Simulation summary

crystal  space group  case  method  remark  result
bare GaAs(110)  -  F atom (bonded to As of the surface) of reacted ClF3 (split into Cl (on As), F (on As) and 2 × F (on Ga)), coverage 0.74 per nm²  HSE06 ΔSCF on r²SCAN+rVV10 geometries  its lab check passed, but had no case like this; other products may be lower  binding energy E_b of the fluorine 1s level with respect to the vacuum level of the surface without adsorbates (calibrated to one measured line) 689.04 eV
cubic Co  Fm3̄m  interstitial phosphorus atom (Pᵢ), FM, most stable site, P with 6 Co neighbors, P chemical potential from PH₃/H₂  RPBE  not checked against measurements  dissolution energy neglecting zero-point vibrations 1.48 eV; ZPE-corrected solution energy 1.33 eV
amorphous multicomponent oxide with In, Ga and Zn cations in a mole ratio of 10:1:1  -  In atom (bonded to 6 O; 2.35 Å from the defect) at an O vacancy (charge +2; the missing O was bonded to 3 In and 1 Ga; nearest metals Ga at 2.0 Å, In at 2.3 Å, In at 2.4 Å, In at 2.9 Å and In at 3.5 Å)  LAK on r²SCAN geometries  such values missed their lab check, which had only other elements; a learned potential made the glass; includes a lasting rearrangement of the glass; the sign means little, as η is near 1  C_Q(¹¹⁵In) -248 MHz
wurtzite GaN  P6₃mc  lithium–boron defect pair (Li_Ga–B_Ga), charge -1, spin 1/2, about C1 symmetry, nucleus: B with 4 N at 1.61 to 1.66 Å, part of the defect, 1.61 Å from the atom with the most spin  HSE06  in a test radical the isotropic part was over 25% off the all-electron value  isotropic component of the boron-11 hyperfine interaction -22.2 MHz; A_dip(¹¹B) (A∥ = A_iso + 2A_dip) 2.67 MHz
bare Si(100), with buckled dimers (p(2×2))  -  Hf atom (bonded to 4 N, and to 2 Si of the surface) of intact adsorbed Hf(NEtMe)4, coverage 0.42 per nm²  PBEsol ΔSCF on r²SCAN+rVV10 geometries  not checked against measurements; less sure, as electrons probably drifted into a level that the hole pulls down; less sure for a transition metal in a compound  Hf 4f7/2 BE shift (ref. Hf bound to 4 N in gaseous TEMAH) 0.93 eV
hydroxylated, reconstructed SrO-terminated (001) surface of tetragonal SrTiO₃, with OH bridging two Sr and lattice OH, after adsorbing 3.3 HF per nm²  -  surface area of 1.21 nm² per cell  r²SCAN+rVV10  -  vacuum level offset between the modified and unmodified surfaces (modified minus unmodified), referenced to the bulk-like region of the slab 0.59 eV
C2H5 adsorbed on Rh(111) precovered with 1.9 acac per nm²  -  1.57 nm² cell, acac: acetylacetonate  optB88-vdW//rev-vdW-DF2  the same calculation in rev-vdW-DF2 missed its lab check on clean surfaces; the clean surface's cell may differ in width  ΔE_ads relative to the clean surface (positive = weaker adsorption) -0.10 eV
one P atom on free-standing monolayer 1H-WS₂ lacking two S atoms, one from each face and as near each other as possible  -  -  r²SCAN+rVV10  r2SCAN+rVV10 missed the one such barrier measured; bonds of the sheet break open; only between two bound sites, not for getting free; leaving the opening costs more  permeation barrier across the sheet relative to the landing site 2.42 eV
Mo  Im3̄m  ordered alloy formed by replacing 1 out of every 16 Mo atoms with Ga, Mo₁₅Ga cell in Pm-3m, no net charge, uniaxial-stress tension in [100], other stress components zero  r²SCAN  -  elastic strain energy per atom under a tensile strain of 15% 245.9 meV/atom; elastic strain energy per atom under a tensile strain of 17.5% 298.9 meV/atom
the reaction Al(CH3CH(CH2)CH3)3* → Al(CH3CH(CH2)CH3)2* + CH3CH(CH2)CH3* on Al-terminated RuAl(100) precovered with 3.7 Cl per nm²  -  1.61 nm² cell  harmonic transition-state theory on RPBE//rev-vdW-DF2  may be too fast, as any rise to the separated fragments isn't counted  decadic logarithm of the reactive sticking coefficient at 300 °C in the absence of blocking by the layer -19.3
hydroxylated anatase TiO2(001), with 4.7 terminal OH per nm²  -  C atom (bonded to 3 H and N; one of 4 alike) of intact adsorbed SiMe2(NMe2)2, coverage 0.78 per nm²  PBEsol ΔSCF on r²SCAN+rVV10 geometries  its lab check passed, but had no case like this; the real surface's full reconstruction is left out; at best metastable, as a reacted form is lower  binding energy E_b of the carbon 1s level with respect to the vacuum level of the surface without adsorbates (calibrated to one measured line) 290.43 eV
orthorhombic Au₂Ca  Imma  (100)-oriented single crystal, current in the (100) plane at 90° to [010], completely diffuse boundary scattering at the surfaces  r²SCAN + a Boltzmann size-effect model  not checked against measurements; its bulk resistivity comes from a calculation that missed its lab check  line resistivity at 295 K (5 nm CD, aspect ratio 1) 41.2 micro-ohm cm; line resistivity at 295 K (10 nm CD, aspect ratio 1) 26.7 micro-ohm cm; line resistivity at 295 K (20 nm CD, aspect ratio 1) 19.2 micro-ohm cm